ordered In0.25Al0.75Sb [Pmm2] by DFT (PBEsol) → atomic volume 30.4 Å3/atom
ordered Cd0.2Zn0.8Se0.4Te0.6 [R3m] by r2SCAN-L → theoretical lowest direct bandgap 0.542 eV
vacancy-ordered double perovskite cesium hafnium bromide [Fm-3m], initially I4/m by r2SCAN meta-GGA → atomic volume 36.7 Å3/atom
Ta2CuRuNi2Ga2 [C222] by HSE06 hybrid DFT → bulk modulus K 206 GPa
Co3 Ir3 Mo1 Ti1 [P-4m2] by r2SCAN-L → atomic volume 13.1 Å3/atom
Al3 As1 In1 N3 [Pm] by DFT (PBEsol) → atomic volume 14.1 Å3/atom
B7 N1 Sb6 [I-4m2] by r2SCAN+D3(BJ) → near-Fermi-level density of states (DOS, window half-width ≈ 0.4 eV) 0.058 states/eV per atom
Al4As3Sb [Pmm2], +1% biaxial strain in the (001) plane, other dimensions held by DD-r2SCANH → theoretical band-gap energy 1.63 eV
Ga1 I4 Li3 [I4/mmm] by DFT-LDA → Θ_D (elastic) 196.0 K
Al4 Au4 La1 Sc2 Y1 [C2/m] by PET-OMAD-S (machine-learned potential) → atomic volume 20.1 Å3/atom
Ag1 Na1 Po1 [P4/nmm] by SOGGA → theoretical band-gap energy 0.00 eV
In1 Zn2 [Cmcm] by DFT (PBEsol) → near-Fermi-level density of states (DOS, window half-width ≈ 0.2 eV) 0.322 states/eV per atom, direction-averaged ω_p 10.58 eV, ρ_0λ averaged over transport directions 6.823 10⁻¹⁶ Ω m²